Simulation summary

Q: What does SCC-DFTB+LJ (tight binding) give for C18H10S4 (P-1) (at 8 GPa)?
A: The effective mass of electrons is 0.88 m_0.

Task: estimate the DFT-LDA result for CS2 (Cmce) (at 2 GPa).
Answer: mean atomic volume 19.0 Å³ per atom

Task: estimate the DFT (PBEsol) result for CaB2Te4 (I4/m).
Answer: mean atomic volume 26.6 Å³ per atom

Q: What does SG4 give for orthorhombic Cu2HgPbS2Te2 (Fmm2)?
A: The D(E) averaged from about 0.2 eV below to about 0.2 eV above EF is 0.410 states/eV per atom.

Q: What does DFT-LDA give for tetragonal ordered PbTe0.5S0.5 (P4/mmm) (remark: without LO-TO splitting)?
A: The highest-frequency Γ mode without LO–TO splitting is 97 1/cm.

Task: estimate the PBEsol+DMFT result for orthorhombic Rh3Co4Ni (Pmm2).
Answer: maximum long-time d-shell magnetic moment in the paramagnetic phase 1.034 μ_B, largest unscreened (instantaneous) d-shell local moment 1.722 μ_B and quasiparticle mass enhancement 2.243

Q: What does r²SCAN+D3(BJ) give for triclinic C7H10O5 (P1) (at 2 GPa)?
A: The computed Eg^dir is 5.308 eV.

Q: What does AM05 give for tetragonal Co5AlCu (I4mm) (under biaxial strain of +1.6% in the (001) plane)?
A: The magnetic moment per atom is 0.92 μB per atom.

Q: What does LAK give for rhombohedral HgPb3S3Se (R3m) (remark: doubtful: it includes the strain energy of another functional's geometry)?
A: The formation energy from the elements is -0.48 eV/atom.

Q: What does DFT-LDA give for cubic Zn2Pd6B (Fm-3m) (remark: doubtful: it includes the strain energy of another functional's geometry)?
A: The formation energy from the elements is -0.45 eV/atom.

Task: estimate the rev-vdW-DF2 result for rhombohedral ZnAl4As4S (R3m) (remark: doubtful: it includes the strain energy of another functional's geometry).
Answer: formation energy from the elements -0.57 eV/atom

Q: What does DFT (PBEsol) give for Zr4Co3NiSi4 (Pm) (+0.75% shear strain between [010] and [001])?
A: The computed band gap Eg is 0.00 eV.

Q: What does rev-vdW-DF2 give for orthorhombic CoC4N2H4Cl2 (Cmmm)?
A: The maximum spin magnetic moment on a single atom is 0.898 μ_B.

Q: What does PET-OMAD-S (machine-learned potential) give for trigonal Pb2Cd3SnTe6 (P3m1) (remark: without LO-TO splitting)?
A: The highest-frequency Γ mode without LO–TO splitting is 136 1/cm.

Task: estimate the HISS result for tetragonal CuNiO2 (I4122) (under biaxial strain of +2% in the (100) plane).
Answer: mean atomic volume 10.2 Å³ per atom

Task: estimate the DSH result for orthorhombic C14H8N2Se3 (Pca21) (at 8 GPa) (remark: doubtful: differences from other cells or methods may come from unequal k-meshes, smearings or other settings).
Answer: computed band gap Eg 1.97 eV